DD-PBE0 on HSE06 geometries run on antiferrodistortive strontium titanate, manganese dopant on a titanium site, charge -1, spin 2, about C1 symmetry, nucleus: Mn with 6 O at 1.92 to 2.10 Å, part of the defect and with the most spin (remark: some of the distortion may be the host's own) finished: Voronoi spin population of the atom = 3.646 electrons
r2SCAN on HSE06 geometries run on baddeleyite-type hafnium oxide, lanthanum dopant on a hafnium site neighboring a niobium dopant on a hafnium site, charge +2, spin 1, about C1 symmetry, nucleus: La with 7 O at 2.31 to 2.43 Å, part of the defect, 4.3 Å from the atom with the most spin finished: Voronoi spin population of the atom = 0.029 electrons